Computed values

At the r2SCAN molecular dynamics level, one impact of a neutral 50 eV Ar atom on H-passivated 2×1 Si(100) surface with each dimer atom capped by a single H (incident at 55° from the normal, on a line that passes 1.07 Å from H 1.4 Å above the top and 1.85 Å from Si at the top, slab at 0 K, depths below the host's highest atom, negative above it) (remark: one trajectory, not a mean) shows a depth of the projectile (at 27.7 fs) of -0.76 Å, a depth of the projectile (at 32.4 fs) of -0.45 Å, a depth of the projectile (at 41 fs) of -0.08 Å, a depth of the projectile (at 53.2 fs) of 0.16 Å, a depth of the projectile (at 96.1 fs) of 0.14 Å and a depth of the projectile (at 134.6 fs) of -1.12 Å.
At the r2SCAN molecular dynamics level, one impact of a neutral 50 eV Ar atom on rearranged form of bare β-Si3N4(0001) (incident at 75° from the normal, on a line that passes 0.98 Å from N at the top and 1.38 Å from Si 0.6 Å below the top, slab at 0 K, depths below the host's highest atom, negative above it) (remark: one trajectory, not a mean) shows a depth of the projectile (at 25.9 fs) of -2.21 Å, a depth of the projectile (at 30.1 fs) of -2.06 Å, a depth of the projectile (at 53.9 fs) of -1.32 Å, a depth of the projectile (at 75 fs) of -1.67 Å, a depth of the projectile (at 99.2 fs) of -2.45 Å and a depth of the projectile (at 128.1 fs) of -3.46 Å.